Calculated properties

Task: estimate the TPSS result for RuAl₂ in I4/mmm (at 15 GPa).
Answer: lowest optical phonon at the zone centre (negative if imaginary) 297.9 cm⁻¹

Q: What does GGA-PBE give for InScZnO4 in R3m (+1.6% biaxial strain in the (11-20) plane)?
A: The calculated band gap is 1.70 eV.